Computed values

Compound & Symmetry & Method & Remark & Energy of mixing from Fe2Se3 and Fe2S3 in the R-3c structure [meV/atom] \\
\hline
Fe4SeS5 & C2 & HSE03 & doubtful: it includes the strain energy of another functional's geometry & 9.714 \\